Computed values

Calculations on a neutral Li monovacancy in tetragonal RbLiCdS2 (I-4m2, tetragonal) (supercell size: 25 atoms, reference: pure elements) with PBEsol yield an E_f of 3.06 eV.